Computed values

ZrSi2C2Sn (P3m1); PET-OMat-S (machine-learned potential); E_f: 0.28 eV per atom
Cd3PbS2Se2 (Pm); GLLB-SC; electron effective mass: 0.21 m_e
HfSSe (P21/m); optB88-vdW; volume: 24.2 Å^3/atom
Sn2ScTaO6 (Amm2); MACE-MPA-0 (machine-learned potential); minimum optical phonon frequency ω_min at the Γ point (imaginary modes negative): 52.79 cm⁻¹